Formula	Case	Method	Remark	Hf-N bond length (min) [Å]	Maximum Hf–N bond length [Å]	Hf-C bond length (min) [Å]	Maximum Hf–C bond length [Å]	Shortest Hf–O_surf bond distance [Å]	Hf-O bond length to surface (max) [Å]
a-HfO₂ (6.7 OH/nm²)	Hf atom (in C11H24HfN3; bonded to 3 N and 5 C, and to 2 O of the surface) of reacted HfCp(NMe2)3 (split into C9H17HfN2 (on O) and C2H7N (with H from the slab, with no bond to the surface)), adsorbed at a surface density of 0.84 × 10¹⁴ per cm²	r²SCAN+rVV10	one small patch, and a learned potential made the glass; other products may be lower	2.09	2.61	2.56	2.67	2.18	2.30